Computed values

MACE-MPA-0 (machine-learned potential) run on Co4Pd(010) [Immm], 7.1 Å thick film finished: surface energy γ = 2.2 J m-2